trigonal AgScSe2 in P-3m1, point defect Br_{Se} by HSE06 hybrid DFT => transition level above valence band (+1/0) 1.50 eV, transition level below conduction band (+1/0) 0.02 eV
orthorhombic RbNa2BO3 in Pmmn, point defect V_{O}, Wyckoff 4f, x = 0.54, y = 0.25, z = 0.66 by DD-RSH-CAM (remark: further charges may be stable) => transition level above valence band (+2/+1) 3.83 eV, transition level below conduction band (+2/+1) 3.78 eV, transition level above valence band (+1/0) 4.73 eV, transition level below conduction band (+1/0) 2.88 eV
monoclinic Ba3NF3 in P2_1/m, point defect V_{N} by r²SCAN with HSE06 band edges (remark: further charges may be stable) => transition level above valence band (+3/+2) 0.04 eV, transition level below conduction band (+3/+2) 2.23 eV, transition level above valence band (+2/+1) 1.49 eV, transition level below conduction band (+2/+1) 0.78 eV
SbAsSe3 in Pnma, F on Se's site, site 4c at 0.17 0.25 0.97 by HSE06 hybrid DFT (remark: further charges may be stable) => transition level above valence band (+1/-1) 0.86 eV, transition level below conduction band (+1/-1) 0.07 eV
monoclinic Pb2Te3 in C2/c, point defect V_{Te}, at (0.17, 0.4, 0.43), Wyckoff 8f by r²SCAN+rVV10 with HSE06 band edges (remark: further charges may be stable) => transition level above valence band (0/-2) 0.78 eV, transition level below conduction band (0/-2) 0.04 eV
beta-trisilicon tetranitride, (Si_{N} + Al_{Si}) complex by HSE06 hybrid DFT => transition level above valence band (+2/0) 1.80 eV, transition level below conduction band (+2/0) 3.97 eV, transition level above valence band (0/-2) 3.72 eV, transition level below conduction band (0/-2) 2.06 eV
orthorhombic Ca2ZnO3 in Cmc2_1, point defect La_{Ca} by r²SCAN with HSE06 band edges => transition level above valence band (+1/0) 4.00 eV, transition level below conduction band (+1/0) 0.07 eV
orthorhombic Si2Se in Cmcm, point defect V_{Se} by HSE06 hybrid DFT => transition level above valence band (0/-1) 0.28 eV, transition level below conduction band (0/-1) 0.23 eV
alpha-yttrium sulfofluoride, point defect Zr_{Y} by HSE06 hybrid DFT (remark: further charges may be stable) => transition level above valence band (+1/0) 2.26 eV, transition level below conduction band (+1/0) 0.02 eV
diamond cubic elemental silicon, point defect Na_{Si} by r²SCAN with HSE06 band edges => transition level above valence band (+1/0) 0.48 eV, transition level below conduction band (+1/0) 0.67 eV, transition level above valence band (0/-1) 1.01 eV, transition level below conduction band (0/-1) 0.14 eV, transition level above valence band (-1/-2) 1.05 eV, transition level below conduction band (-1/-2) 0.10 eV; vs experimental value: Si (Fd-3m): defect level below the conduction band 0.0315 eV (for Na, donor, electrical)
rhombohedral YOF in R-3m, F vacancy by r²SCAN with HSE06 band edges (remark: further charges may be stable) => transition level above valence band (+1/0) 5.16 eV, transition level below conduction band (+1/0) 1.49 eV, transition level above valence band (0/-1) 5.67 eV, transition level below conduction band (0/-1) 0.98 eV
monoclinic LiBa2ReN4 in P2_1/m, point defect Mo_{Re} by r²SCAN with HSE06 band edges => transition level above valence band (0/-1) 0.95 eV, transition level below conduction band (0/-1) 1.87 eV
Sr2ScGaO5 in Ima2, Ga on Sc's site by DD-RSH-CAM => transition level above valence band (+2/+1) 0.94 eV, transition level below conduction band (+2/+1) 5.06 eV, transition level above valence band (+1/0) 1.24 eV, transition level below conduction band (+1/0) 4.76 eV
triclinic Li8Ta2O9 in P-1, point defect Cl_{O}, 2i site at (0.42, 0.36, 0.06) by r²SCAN with HSE06 band edges (remark: further charges may be stable) => transition level above valence band (+1/0) 4.53 eV, transition level below conduction band (+1/0) 1.03 eV
tetragonal Rb5LiO2Te in P4/mmm, point defect Mg_{Li} by HSE06 hybrid DFT => transition level above valence band (+1/0) 1.31 eV, transition level below conduction band (+1/0) 0.64 eV
K3Ag3As2 in R-3m, interstitial Ag by r²SCAN+rVV10 with HSE06 band edges => transition level above valence band (+1/0) 1.58 eV, transition level below conduction band (+1/0) 0.06 eV
orthorhombic SrCu2GeSe4 in Ama2, point defect Ge_{Cu} by r²SCAN with HSE06 band edges (remark: further charges may be stable) => transition level above valence band (+1/0) 1.65 eV, transition level below conduction band (+1/0) 0.05 eV
half-Heusler ScPdSb in F-43m, Se on Sb's site by HSE06 hybrid DFT (remark: further charges may be stable) => transition level above valence band (+1/0) 0.44 eV, transition level below conduction band (+1/0) 0.03 eV
4H-carborundum, (Sc_{Si} + B_{C}) complex by HSE06 hybrid DFT (remark: B_C–Sc_Si can rearrange into a lower defect) => transition level above valence band (0/-1) 1.34 eV, transition level below conduction band (0/-1) 1.80 eV, transition level above valence band (-1/-2) 2.39 eV, transition level below conduction band (-1/-2) 0.75 eV
monoclinic CaZrSi2O7 in C2, point defect Ca_{Zr} by HSE06 hybrid DFT => transition level above valence band (-1/-2) 1.52 eV, transition level below conduction band (-1/-2) 5.07 eV
MgO in Fm-3m, Li on Mg's site next to a vacancy of O by PBE0 => transition level above valence band (+1/0) 3.61 eV, transition level above valence band (0/-1) 4.83 eV
m-zirconium(IV) oxide, (V_{O} + N_{O}) complex by r2SCAN meta-GGA (remark: N_O–v_O(+6) may not be converged) => transition level above valence band (+6/+4) 0.47 eV
tetragonal AgCuAl2S4 in I-42m, point defect Cu_{Al} by r²SCAN with HSE06 band edges => transition level above valence band (+2/0) 0.19 eV, transition level below conduction band (+2/0) 2.39 eV, transition level above valence band (0/-1) 0.31 eV, transition level below conduction band (0/-1) 2.26 eV, transition level above valence band (-1/-2) 1.59 eV, transition level below conduction band (-1/-2) 0.98 eV
BaMg(CO3)2 in R-3, Mg vacancy by r²SCAN with HSE06 band edges => transition level above valence band (-1/-2) 1.95 eV, transition level below conduction band (-1/-2) 4.30 eV